First-principles data

compound & symmetry & case & method & largest on-site spin moment [Bohr magnetons] & E$_{strain}$ [meV atom⁻¹] & uniaxial stress (tension positive) [GPa] \\
\hline
rhombohedral Mg$_{3}$ZnV$_{2}$O$_{8}$ & R-3m & -1.2% [0001] uniaxial strain & DFT (PBEsol) & 0.961 & 1.078 & -2.535 \\